Within DFT-PBEsol, the band of the bend of OH bonded to Si (mixed with the motion of the slab's own bonds; Si-O stretch of OH bonded to Si; 2 modes per cell) at the reacting site before the step O-HfCl3* + H2O → O-HfCl2(OH)* + HCl (earlier: HfCl4 binds at O-H and loses Cl as HCl) on α-cristobalite SiO2(101) with 4.9 single silanols per nm² (1.6 nm² cell) (remark: such values missed their lab check in r2SCAN+rVV10; less sure, as it couples to atoms that were held) is found to have an ω_harm (intensity-weighted mean) of 848 cm-1.

Within r2SCAN+rVV10, the band of the Ge-H stretch of GeH2 bonded to Ge (the lower in wavenumber of 2 such; one mode per cell) at the reacting site after the step Ge2H6(g) → Ge2H5* + H* (at the two atoms of one dimer (bare Si and bare Ge)) on bare silicon (001) surface with a 2×1 reconstruction (2.4 nm² per periodic cell) (remark: the product may have lower forms) is found to have a harmonic normal-mode frequency of 2068 cm-1, a band position with Morse anharmonic correction of 1975 cm-1 and a harmonic vibrational frequency upon H-to-D isotopic substitution of 1471 cm-1.

Within DFT-PBEsol, the band of the up-and-down vibration of H bonded to three Ru (one mode per cell) at the reacting site after the step Pt(MeCp)Me3 → C9H15Pt* + H* (Pt(MeCp)Me3 dissociates at a C-H bond of the ring's methyl) on bare Ru(0001) (1.0 nm² cell) (remark: such values missed their lab check in r2SCAN+rVV10; the product may have lower forms) is found to have a harmonic normal-mode frequency of 1112 cm-1.